Crystal, Symmetry, Case, Method, Remark, Result
PtNiPb2O6, R3, -, PBEsol+DMFT, not the ground state, maximum long-time d-shell magnetic moment in the paramagnetic phase 1.829 μ_B; maximum equal-time d-shell moment 1.885 μ_B
NbWMo2Si8, I4/mmm, "neutral point defect Vac_Si (next to 1 Mo, 2 Nb, 5 Si and 2 W), 24-atom cell, from the pure elements", PBEsol, -, formation energy 3.29 eV
C15 TiCo2, -, "point defect Ga_Ti, 1 in 8", HSE06, -, D(E) averaged from about 0.4 eV below to about 0.4 eV above EF 0.804 states/eV per atom
RbAgC2, P4/mmm, -, DD-PBE0, -, calculated largest energy gap near the Fermi level 4.772 eV; calculated E_LUMO − E_HOMO 4.772 eV